When the monoclinic Mo1 N7 Ti4 Zr2(001) surface (space group C2/m) (d_slab = 13.5 Å) is calculated with AM05, the density of states N(E) averaged over approximately EF ± 0.2 eV is 0.510 states/eV per atom. When the orthorhombic ordered Mn2Ga0.5Al0.5(100) surface (space group Cmmm) (d_slab = 7.8 Å) is calculated with PBEsol (remark: doubtful), the density of states N(E) averaged over approximately EF ± 0.2 eV is 0.742 states/eV per atom, the near-EF spin polarization is 5.39 % and the largest local spin magnetic moment μ_spin is 1.534 μB. We ran HSE06 on the tetragonal Fe1 Ta5(110) surface (space group P4/mmm) (d_slab = 9.0 Å) and found that its density of states N(E) averaged over approximately EF ± 0.2 eV is 0.715 states/eV per atom, its near-EF spin polarization is -4.45 % and its largest local spin magnetic moment μ_spin is 2.777 μB. When a (10-11) surface slab of Bi1 F6 Fr2 (~8 Å thick, indexed on the ordered crystal's axes, outermost F replaced by Br) is calculated with r²SCAN, the density of states N(E) averaged over approximately EF ± 0.2 eV is 0.219 states/eV per atom. When the (101) surface of Y4Ag (space group I4/mmm) (10.4 Å film) is calculated with PBEsol, the density of states N(E) averaged over approximately EF ± 0.2 eV is 1.485 states/eV per atom. We ran r²SCAN+SOC on the rhombohedral La1 S1 Se1 Y1(11-20) surface (space group R3m) (d_slab = 16.1 Å) and found that its density of states N(E) averaged over approximately EF ± 0.2 eV is 0.579 states/eV per atom. We ran LDA on the tetragonal Ag1 Ga2 La2(100) surface (space group P4/mbm) (d_slab = 14.2 Å) and found that its density of states N(E) averaged over approximately EF ± 0.2 eV is 1.034 states/eV per atom. We ran PBEsol on Ta4In (space group C2/m) and found that its density of states N(E) averaged over approximately EF ± 0.2 eV is 0.915 states/eV per atom. When the tetragonal Au1 Ca2 Ga1(110) surface (space group P4/mmm) (d_slab = 5.0 Å) is calculated with mBEEF (remark: doubtful), the density of states N(E) averaged over approximately EF ± 0.2 eV is 0.417 states/eV per atom. We ran vdW-DF-cx on kullerudite (NiSe2) and found that its density of states N(E) averaged over approximately EF ± 0.2 eV is 0.605 states/eV per atom. We ran HISS on a (100) film of Zn2InAl2 (about 10 Å thick (on the ordered crystal's own axes), with Tl for the outermost In) and found that its density of states N(E) averaged over approximately EF ± 0.2 eV is 0.324 states/eV per atom. When the tetragonal Cu2 Hf2 Pd1(100) surface (space group P4/mbm) (d_slab = 3.4 Å) is calculated with r²SCAN+D3(BJ)-ATM (remark: doubtful), the density of states N(E) averaged over approximately EF ± 0.2 eV is 0.913 states/eV per atom. We ran SOGGA on the hexagonal Bi2 Pd1 Y6(10-10) surface (space group P-62m) (d_slab = 21.7 Å) and found that its density of states N(E) averaged over approximately EF ± 0.2 eV is 1.375 states/eV per atom. When the monoclinic Al2 Cu2 Ni1(010) surface (space group Cm) (d_slab = 3.5 Å) is calculated with r²SCAN+rVV10 (remark: doubtful), the density of states N(E) averaged over approximately EF ± 0.2 eV is 0.328 states/eV per atom. When the rhombohedral In3 Te1(11-20) surface (space group R-3m) (d_slab = 6.2 Å) is calculated with LDA (remark: doubtful), the density of states N(E) averaged over approximately EF ± 0.2 eV is 0.261 states/eV per atom. When the rhombohedral B1 La2 Pd6(0001) surface (space group R-3m) (d_slab = 15.4 Å) is calculated with r²SCAN+SOC, the density of states N(E) averaged over approximately EF ± 0.2 eV is 0.285 states/eV per atom. We ran HSE06 on the monoclinic Ru2 Si1(001) surface (space group C2/m) (d_slab = 5.4 Å) and found that its density of states N(E) averaged over approximately EF ± 0.2 eV is 0.513 states/eV per atom. We ran HSE06+D3(BJ) on rhombohedral Ni1 Te1 (space group R3m) and found that its density of states N(E) averaged over approximately EF ± 0.2 eV is 0.489 states/eV per atom and its ⟨vF⟩ is 6.696 10⁵ m/s. When IrSn4 (space group Ccce) is calculated with optB86b-vdW (remark: doubtful), the density of states N(E) averaged over approximately EF ± 0.2 eV is 0.391 states/eV per atom. When the orthorhombic Ni4 Ru1(010) surface (space group Immm) (d_slab = 3.5 Å) is calculated with PBEsol, the density of states N(E) averaged over approximately EF ± 0.2 eV is 1.828 states/eV per atom, the near-EF spin polarization is -30.45 % and the largest local spin magnetic moment μ_spin is 0.530 μB. We ran PBEsol on cubic In1 Pt1 Zn1 Zr1 (space group F-43m) and found that its density of states N(E) averaged over approximately EF ± 0.2 eV is 0.419 states/eV per atom, its ⟨vF⟩ is 5.432 10⁵ m/s, its polycrystalline shear modulus in the Voigt-Reuss-Hill approximation is 37.21 GPa, its aggregate Young's modulus Y (VRH) is 102.8 GPa, its C11 is 163.9 GPa and its C12 is 134.3 GPa. We ran LDA on the trigonal Au6 Bi2 Ge1(0001) surface (space group P-3m1) (d_slab = 17.4 Å) and found that its density of states N(E) averaged over approximately EF ± 0.2 eV is 0.365 states/eV per atom. We ran PBEsol on the MAX-phase V2CGe(11-20) surface (d_slab = 7.4 Å) and found that its density of states N(E) averaged over approximately EF ± 0.2 eV is 0.852 states/eV per atom. We ran v2-sregTM on a (001) surface slab of Ag1 Hf1 (ca. 13 Å thick) and found that its density of states N(E) averaged over approximately EF ± 0.2 eV is 0.898 states/eV per atom. When the rhombohedral Bi1 La1 Te1 Y1(11-20) surface (space group R3m) (d_slab = 6.7 Å) is calculated with r²SCAN+SOC, the density of states N(E) averaged over approximately EF ± 0.2 eV is 0.474 states/eV per atom. We ran TM on Sc4AgZn (space group P4/mmm) and found that its density of states N(E) averaged over approximately EF ± 0.2 eV is 1.511 states/eV per atom. We ran r²SCAN+SOC on the monoclinic Ag3 Au4 In2(100) surface (space group C2/m) (d_slab = 8.8 Å) (remark: doubtful) and found that its density of states N(E) averaged over approximately EF ± 0.2 eV is 0.300 states/eV per atom. When a (101) film of CoIn2 (about 8 Å thick, with Fe for the outermost Co) is calculated with PBEsol, the density of states N(E) averaged over approximately EF ± 0.2 eV is 0.839 states/eV per atom, the near-EF spin polarization is -23.93 % and the largest local spin magnetic moment μ_spin is 1.906 μB. We ran HSE06 on the Cu3Au-type PtNi3(111) surface (d_slab = 6.2 Å) and found that its density of states N(E) averaged over approximately EF ± 0.2 eV is 0.305 states/eV per atom, its near-EF spin polarization is -41.29 % and its largest local spin magnetic moment μ_spin is 1.206 μB. We ran GAM on the (311) surface of NiGe2 (space group Fm-3m) (8.5 Å film) and found that its density of states N(E) averaged over approximately EF ± 0.2 eV is 0.415 states/eV per atom. When the cubic Ba1 Zn1(110) surface (space group Pm-3m) (d_slab = 16.9 Å) is calculated with PBEsol, the density of states N(E) averaged over approximately EF ± 0.2 eV is 0.862 states/eV per atom. When the orthorhombic Cu1 Ge1 Ti1(010) surface (space group Pnma) (d_slab = 7.6 Å) is calculated with r²SCAN, the density of states N(E) averaged over approximately EF ± 0.2 eV is 0.748 states/eV per atom.